Simulation summary

- Sc4Ru3In (P4/mmm), neutral vacant ruthenium site (site 2 of 3), 32 atoms per supercell: HSE06 density of states N(E) averaged over approximately EF ± 0.4 eV 0.383 states/eV per atom
- FeIr3Ag2Rh10 (Pmm2), long dopant–dopant distance: PBEsol density of states N(E) averaged over approximately EF ± 0.4 eV 1.274 states/eV per atom, spin polarisation in the vicinity of the Fermi level -0.97 %, maximum atom-resolved spin moment 3.070 μ_B, energy of the pair relative to the two isolated defects 0.314 eV